Computed values

La₃Ga₂Ge₄ in C2/m, (010) surface plane, thickness t = 8.5 Å / r²SCAN+SOC (remark: doubtful: it includes the strain energy of another functional's geometry) / specific surface energy: 0.78 J/m2
PtAu₅ in Cmmm, (010) surface plane, thickness t = 11.9 Å / DFT-HSE06 / calculated band gap: 0.00 eV